CuPdY [C2/m] was studied in r2SCAN meta-GGA, where its interband part of Im ε(ω) at a photon energy of 0.5 eV equals 53, its interband part of Im ε(ω) at a photon energy of 0.75 eV equals 41, its interband part of Im ε(ω) at a photon energy of 1 eV equals 31, its interband part of Im ε(ω) at a photon energy of 1.25 eV equals 26, its interband part of Im ε(ω) at a photon energy of 1.5 eV equals 20 and its interband part of Im ε(ω) at a photon energy of 2 eV equals 15.
Within r2SCAN meta-GGA, Zn2Sc5Sb [I4/mcm] is found to have an interband part of Im ε(ω) at a photon energy of 0.5 eV of 64, an interband part of Im ε(ω) at a photon energy of 0.75 eV of 47, an interband part of Im ε(ω) at a photon energy of 1 eV of 45, an interband part of Im ε(ω) at a photon energy of 1.25 eV of 27, an interband part of Im ε(ω) at a photon energy of 1.5 eV of 19 and an interband part of Im ε(ω) at a photon energy of 2 eV of 11.
Within r2SCAN meta-GGA, Mo4Ta3Ti2 [P-3m1] is found to have an interband part of Im ε(ω) at a photon energy of 0.5 eV of 111, an interband part of Im ε(ω) at a photon energy of 0.75 eV of 66, an interband part of Im ε(ω) at a photon energy of 1 eV of 40, an interband part of Im ε(ω) at a photon energy of 1.25 eV of 21, an interband part of Im ε(ω) at a photon energy of 1.5 eV of 23 and an interband part of Im ε(ω) at a photon energy of 2 eV of 21.
Within r2SCAN meta-GGA, Pd6AgAs [C2/m] is found to have an interband part of Im ε(ω) at a photon energy of 3 eV of 10 and an interband part of Im ε(ω) at a photon energy of 5 eV of 5.8.